First-principles data

At the DFT-r2SCAN level, Ba(ClO4)2 (Fddd) shows a density of 3.64 g/cm³, an energy above competing phases of 81 meV/atom and a cohesive energy of 3.23 eV/atom. In the lab, Ba(ClO4)2 (hexagonal) shows a density of 3.681 g/cm³ (298 K).